HSE gives Fe<sub>2</sub>Ir<sub>2</sub>Rh<sub>2</sub>Pt<sub>3</sub> [Cm, No. 8] (remark: not the ground state; doubtful) a formation enthalpy of -0.2 eV atom⁻¹.

r²SCAN predicts that a neutral Te-on-Se antisite (site 2 of 2) in a sheet of ReSeTe (36-atom cell) (remark: doubtful) has a conduction band minimum below the vacuum level of 3.9 eV.

HSE06+D3(BJ) gives Br substituting for S (next to 1 Nb and 2 Ta) in TaNb<sub>2</sub>WS<sub>8</sub> [Pmm2, No. 25] (1-in-16 replacement) (remark: doubtful: it includes the strain energy of another functional's geometry) a substitution energy of -0.4 eV.

PBEsol+DMFT gives a neutral Pt vacancy in WCr2PtN [P4/mmm] (40-atom cell) a highest long-lived on-site d-electron moment in the paramagnetic (PM) phase of 2.041 μB and a largest instantaneous d-shell moment m<sub>inst</sub> of 2.756 μB.